Calculated properties

dry ice (CO2)
functional: rev-vdW-DF2
calculated energy band gap: 6.7 eV

tetragonal LaZnPO (P4/nmm)
functional: hybrid DFT (HSE06)
calculated energy band gap: 1.4 eV
experimental value: band gap 1.5 eV (approximate)